Simulation summary

copper indium sulfide (space group Pnma), (1 0 0) surface plane, 12.8 Å film; HSE03+SOC; valence band maximum below the vacuum level: 6.3 eV [experimental value: CuInS2 (I-42d): ionisation energy 5.05 eV]
Bi3GaO6 (space group P21/c), (0 0 1) surface plane, 8.1 Å film; DFT (PBEsol); valence band maximum below the vacuum level: 5.3 eV
CuSiAsS (space group R3m), (11-20) surface plane, 3.8 Å film; DFT-LDA; valence band maximum below the vacuum level: 5.6 eV
Pt3TeS2Se3 (space group Cm), sheet, 1 layer; HSE12 (remark: doubtful); valence band maximum below the vacuum level: 6.0 eV
LuYO4 (space group Cm), (0 1 0) surface plane, 3.6 Å film; r²SCAN+D3(BJ)-ATM; valence band maximum below the vacuum level: 5.0 eV
SrAuP (space group P213), (0 0 1) surface plane, 6.5 Å film; HISS; valence band maximum below the vacuum level: 3.9 eV
MgPb2SnSe4 (space group C2/m), (0 1 0) surface plane, 10.4 Å film; r2SCAN meta-GGA; valence band maximum below the vacuum level: 4.5 eV
vanadium oxytrifluoride (space group Cmc21), sheet, 2 layers; HSE06+D3; valence band maximum below the vacuum level: 11.4 eV
YAgSSe (space group R-3m), (0001) surface, 10.9 Å film; MS1; valence band maximum below the vacuum level: 6.2 eV
Hf2Pt2InSb (space group I-42d), (110) surface, 4.5 Å film; DFT (PBEsol); valence band maximum below the vacuum level: 4.2 eV
Sn2GeSi (space group P-3m1), (10-10) surface, 3.7 Å film, hydrogen-capped; DFT-LDA; valence band maximum below the vacuum level: 4.5 eV
CaMnF6 (space group Fm-3m), (001) surface, 4.0 Å film; DFT (PBEsol); valence band maximum below the vacuum level: 7.4 eV
VSe2H, neutral vacant H site in a sheet, 48-atom cell; r2SCAN meta-GGA; valence band maximum below the vacuum level: 5.8 eV
CaSn2S3 (space group I4/mmm), (110) surface, 8.6 Å film; HSEsol; valence band maximum below the vacuum level: 4.2 eV
Si5C3 (space group P3m1), (11-20) surface plane, 6.3 Å film; HSE06 hybrid DFT; valence band maximum below the vacuum level: 4.8 eV
Re2STe3 (space group P-1), sheet, 1 layer; r²SCAN+D3(BJ); valence band maximum below the vacuum level: 5.0 eV
Sn2Se3 (space group Pnma), (010) surface, 8.0 Å film; DFT (PBEsol) (remark: doubtful: the cells may differ in a second way, such as a distortion that only some of them made, so their differences needn't come from the stated change); valence band maximum below the vacuum level: 5.4 eV
ordered MoSe1.5Te0.5 (space group C2/m), sheet, 2 layers; r2SCAN meta-GGA; valence band maximum below the vacuum level: 4.8 eV
RbSb (space group P212121), (0 0 1) surface plane, 6.4 Å film; HSE06 hybrid DFT; valence band maximum below the vacuum level: 2.5 eV
lithium oxide (space group P42/mnm), (1 0 1) surface plane, 10.0 Å film; EV93; valence band maximum below the vacuum level: 3.7 eV
Mg2Al2S3Te2 (space group P-3m1), sheet, 1 layer; DFT-LDA; valence band maximum below the vacuum level: 5.5 eV
LaCrF6 (space group Fm-3m), (001) surface, 8.4 Å film; PBEsol+U; valence band maximum below the vacuum level: 7.1 eV
ThOPo (space group P4/nmm), sheet, 1 layer; r²SCAN+D3(BJ); valence band maximum below the vacuum level: 5.3 eV
BaCdBiF (space group P4/nmm), (1 0 0) surface plane, 9.3 Å film; HSE06 hybrid DFT; valence band maximum below the vacuum level: 3.1 eV
AlB3P2As2 (space group P3m1), (11-20) surface plane, 6.7 Å film; v2-sregTM; valence band maximum below the vacuum level: 5.3 eV
Mg2Al2S2Se3, neutral vacant Se site (3-fold site) in a sheet, 36-atom cell; TPSS; valence band maximum below the vacuum level: 4.9 eV
TlInSe, (100) film, about 11 Å thick (on the ordered crystal's own axes), with K for the outermost Tl; r2SCAN meta-GGA; valence band maximum below the vacuum level: 2.3 eV
Pb2SSe (space group Fmmm), (010) surface, 15.0 Å film; r²SCAN+rVV10; valence band maximum below the vacuum level: 4.6 eV
silver chloride (space group R3m), (11-20) surface plane, 6.3 Å film; WC; valence band maximum below the vacuum level: 6.5 eV [experimental value: AgCl (Fm-3m): ionisation energy 6 eV (photoemission threshold)]
HfZrS3Se (space group C2/m), sheet, 3 layers; HSE06+D3; valence band maximum below the vacuum level: 6.6 eV
Sr4PbS5 (space group I4/m), (1 1 0) surface plane, 20.0 Å film; BLYP; valence band maximum below the vacuum level: 3.4 eV
ordered Cs0.5Rb0.5LaO2 (space group P-6m2), (11-20) surface plane, 9.3 Å film; HSE06 hybrid DFT; valence band maximum below the vacuum level: 3.2 eV